First-principles data

CdSiP2 chalcopyrite, (110)-oriented surface by r2SCAN+rVV10 => ionization potential 5.8 eV
GaCd2CuTe4 (space group I-42m, #121) by AMSET without the carriers' screening of phonons (r2SCAN's bands fitted to HSE06's, with spin-orbit coupling) => share of polar phonons in the pure crystal's scattering of holes at 600 K 94 %, ratio of the best axis's peak power factor with holes at 600 K by AMSET to the worst axis's at that doping 1.0, peak power factor with holes at 600 K by AMSET along the best axis 17.0 μW/(cm K²), conductivity with 10¹⁹ holes per cm³ at 600 K by AMSET 53 S/cm, mobility with 10¹⁹ holes per cm³ at 600 K by AMSET 33 cm²/(V s)
V5C2 (space group C2/c, #15) by DFT-r2SCAN => volume 11 Å³ per atom
GaSm3O6 (space group Cmc2_1, #36) by DFT-HSE06 (remark: without LO-TO splitting) => highest zone-center phonon frequency 669 cm⁻¹
Al2NbTi3 (space group P-3m1, #164) by DFT-r2SCAN => theoretical band gap 0.0 eV
Tb2RhAl3 (space group R-3m) by DFT-r2SCAN (remark: 4f moments left out) => net magnetic moment 0.0 μB per atom
Mo2O5 (space group I-4) by DFT-HSE06 => theoretical band gap 0.0 eV
KMnTe2 (space group I-4m2) by DFT-r2SCAN => shear modulus 9 GPa, Young's modulus 23 GPa